r²SCAN with the gap of HSE06, with independent particles predicts that TaBO4 (I41/amd) has a n_max at 633 nm of 2.17.